First-principles data

1. rhombohedral ZrCoGe2Si2 (R3m, No. 160): AM05 density of states N(E) averaged over approximately EF ± 0.2 eV 0.283 states/eV per atom
2. monoclinic In2AlGaN3Sb (Pm, No. 6): HISS density of states N(E) averaged over approximately EF ± 0.4 eV 0.084 states/eV per atom, alloy formation enthalpy from the Pm parent compounds In2Ga2N3Sb and In2Al2N3Sb 12.18 meV atom⁻¹